Computed values

Compound & Space group & Case & Theory & Remark & Result \\
\hline
clean β-Si$_3$N$_4$(10-10) surface & - & etch step CH2F2(g) → CH2F (on 1 N) + F (on 1 Si), with the surface's N-Si parted (CH2F2 breaking its C-F bond), cell area 1.32 nm² & HSE06-D3(BJ)//r²SCAN+rVV10 & - & calculated band gap of the thin slab before the reaction step, including surface states 2.73 eV; position of the slab's highest filled level prior to reaction, with the vacuum level set to zero -5.69 eV; position of the slab's lowest empty level prior to reaction, with the vacuum level set to zero -2.96 eV; calculated transition-state bandgap of the thin slab with surface states 1.58 eV; calculated E$_{gap}$ (thin slab, incl. surface states, products adsorbed) 3.00 eV \\
TiSi & Pnma & He at a vacancy trap on the Ti sublattice, He coordination: 7 Si + 6 Ti & RPBE on rescaled r²SCAN geometries & not checked against measurements & binding energy of interstitial helium to the vacancy excluding ZPE (positive for attraction) 2.79 eV; energy released when the vacancy captures an interstitial He atom (positive if exothermic, with r²SCAN zero-point correction) 2.79 eV \\